Simulation summary

CdPt2Si2 (C2/m) / GGA-PBEsol / Debye temperature ΘD from the average sound velocity 288.8 K
CsRb2RhF6 (R-3) / DFT-LDA / Debye temperature ΘD from the average sound velocity 144.2 K